First-principles data

Compound & Case & Functional & Remark & Mean length of the bonds involved in the stretch [Å] \\
\hline
clean Si(001)-2×1 & band of the antisymmetric Si-Cl stretch of Cl bonded to Si (one mode per cell) at the reacting site after the step SiH2Cl2(g) → SiHCl2* + H* (at the two atoms of one dimer (bare Si and bare Ge)), 2.4 nm² cell & GGA-PBEsol & the product may have lower forms & 2.055 \\
amorphous SiO2 with 4.1 OH per nm² & band of the C-H stretch of CH3 bonded to N (2 modes per cell) at the reacting site before the step O-H* + O-SiMe2(NMe2)* → (O)2SiMe2* + HNMe2 (earlier: SiMe2(NMe2)2 binds at O-H and loses NMe2 as HNMe2), 1.5 nm² cell & rev-vdW-DF2 & one small patch, and a learned potential made the glass & 1.104 \\